Simulation summary

At the r²SCAN level, the Pr₅GeSi₂ (110) surface (I4/mcm, No. 140) (terminated by a half-occupied layer of Pr, with Pr₂Ge₂ beneath and, on the other side, terminated by a half-occupied layer of Pr, with Si beneath) shows a surface energy averaged over both terminations of 1.12 J/m2 and an average tensile surface stress (τ11 + τ22)/2 of 0.9 N/m.

At the r²SCAN level, the AgCu₄Sm (100) surface (F-43m, No. 216) (terminated by 2 Cu, with Sm beneath and, on the other side, Ag-terminated, with 2 Cu beneath) shows a surface energy averaged over both terminations of 1.45 J/m2 and an average tensile surface stress (τ11 + τ22)/2 of 0.8 N/m.